DFT results

Crystal & Space group & System & Theory & Substitution energy [eV] \\
\hline
Al5 As4 Ga3 Sb4 & R3m & S-for-Sb substitution (SSb) (site 4 of 4), 1 in 12 & SevenNet-0 (machine-learned potential) & -1.14 \\